First-principles data

* AlBN2 [P-6m2], at 4.5 GPa: PBE+D3(BJ) calculated smallest direct gap 2.019 eV